crystal  case  method  remark  segregation energy from a substitutional site in bulk Si (negative if bound) (most stable site) [eV]
Au substituting for Si at the Σ13 (510)[001] symmetric tilt grain boundary in diamond-cubic Si  q = 0, areal solute density of 1 per 1.51 nm²  DFT (r2SCAN)  not checked against measurements  -0.81